DFT results

Q: What does HSE06+D3(BJ) give for As_S (4-fold site) in orthorhombic BiSbOS2 (Cmme) (substitution level 1/12) (remark: doubtful)?
A: The net spin moment of the cell is 0.111 μB and the largest spin moment on one atom is 0.026 μB.

Q: What does DFT (PBEsol) give for Mg_Al in orthorhombic AlYGeO5 (Pbam) (substitution level 1/4)?
A: The net spin moment of the cell is 0.977 μB and the largest spin moment on one atom is 0.295 μB.

Task: estimate the r2SCAN meta-GGA result for H substituting for O (3-fold site) in NaNiAsO4 (R-3) (1 in 24).
Answer: net spin moment of the cell 11 μB and largest spin moment on one atom 1.687 μB

Task: estimate the r2SCAN meta-GGA result for In_Pb (site 2 of 2) in rhombohedral PZT 50/50 (R3m) (substitution level 1/8).
Answer: net spin moment of the cell 1 μB and largest spin moment on one atom 0.245 μB

Q: What does WC give for a neutral Li vacancy in KNaLi2S2 (P4mm) (24-atom cell)?
A: The net spin moment of the cell is 0.999 μB and the largest spin moment on one atom is 0.139 μB.

Task: estimate the BLYP result for N_O (site 4 of 6) in monoclinic cadmium zinc oxide CdZn2O3 (Pm) (dopant: N, 8.33%).
Answer: net spin moment of the cell 1 μB and largest spin moment on one atom 0.560 μB

Q: What does r2SCAN+rVV10 give for neutral Vac_Si (site 2 of 2) in monoclinic Mn2Sr2BaSi4O14 (C2) (46-atom host supercell)?
A: The net spin moment of the cell is 14 μB and the largest spin moment on one atom is 3.385 μB.

Q: What does DFT (PBEsol) give for Ir_Ta in trigonal barium strontium tantalum oxide Ba3SrTa2O9 (P-3m1) (substitution level 1/4)?
A: The net spin moment of the cell is 2 μB and the largest spin moment on one atom is 0.866 μB.

Task: estimate the DFT-LDA result for Al_Si (site 2 of 2) in monoclinic Y2Mg3Si3N8 (Pm) (substitution level 1/6).
Answer: net spin moment of the cell 0.996 μB and largest spin moment on one atom 0.346 μB

Task: estimate the r2SCAN meta-GGA result for a neutral In vacancy (site 2 of 5) in In5Al3As8 (Pm) (32-atom cell) (remark: doubtful).
Answer: net spin moment of the cell 0.953 μB

Task: estimate the vdW-DF2 result for Cd_Mo (site 2 of 2) in monoclinic zinc molybdenum oxide Zn3Mo2O9 (P21/m) (substitution level 1/4).
Answer: net spin moment of the cell 0.001 μB and largest spin moment on one atom 0.680 μB

Task: estimate the r2SCAN meta-GGA result for F_O (site 3 of 3) in monoclinic hafnium vanadium oxide Hf3VO8 (C2/m) (substitution level 1/32).
Answer: net spin moment of the cell 5 μB and largest spin moment on one atom 1.262 μB

Task: estimate the DFT (PBEsol) result for a neutral Si vacancy in CaAlSiN3 (P21) (36-atom cell).
Answer: net spin moment of the cell 4 μB and largest spin moment on one atom 0.618 μB

Q: What does DFT (PBEsol) give for neutral Vac_Lu in triclinic WLuO4Cl (P-1) (42-atom host supercell)?
A: The net spin moment of the cell is 1 μB and the largest spin moment on one atom is 0.385 μB.

Task: estimate the DFT (PBEsol) result for Bi substituting for Mg in wolframite-type MgWO4 (P2/c) (1 in 4).
Answer: net spin moment of the cell 0.987 μB and largest spin moment on one atom 0.172 μB

Q: What does DFT (PBEsol) give for Au_Hg in monoclinic Ga2HgS2Se2 (C2) (substitution level 1/5) (remark: doubtful: the moment doesn't fit the electron count, so bands are partly filled on this k-mesh)?
A: The net spin moment of the cell is 0.554 μB and the largest spin moment on one atom is 0.118 μB.